Computed values

PBEsol + transition-state theory with r²SCAN vibrations predicts that substitutional Al on the Cu sublattice paired with a single Cu vacancy in AlCu₃ [Pmmn, No. 59] (with the a axis shorter than b) (remark: the same calculation in r2SCAN missed its lab check on diffusion in compounds; a lower path may exist) has a log10(D_defect,b / cm² s⁻¹) at 300 °C of -9.8.
LAK ΔSCF on r²SCAN geometries predicts that an O atom (of a hydroxyl; neighbours Ga at 1.84 Å (which has 4 O), Ga at 1.94 Å (3 O); H at 1.044 Å; 1.04 Å from the defect) at interstitial H (charge -1; as a hydroxyl; nearest metals Ga at 2.5 Å, Ga at 2.6 Å, Ga at 2.6 Å, Ga at 2.7 Å and Ga at 3.0 Å) in Ga₂O₃ (amorphous) (remark: a learned potential made the glass; metals trap two of the electrons, and in HSE06 such forms are almost never as stable as charge +1; without the cell's charged background, about 0.2 eV higher per unit of positive charge) has an E_B(O 1s) − ⟨E_B(O 1s, defect-free film)⟩ of 0.40 eV.